Simulation summary

We ran PBEsol on rescaled r²SCAN geometries on interstitial P in Pt in Fm-3m (most stable site, P next to 6 Pt, P taken from P2 gas) (remark: not checked against measurements; run without spin, though r2SCAN would give the crystal moments) and found that its dissolution energy neglecting zero-point vibrations is -0.27 eV and its impurity solution energy after r2SCAN zero-point correction is -0.22 eV.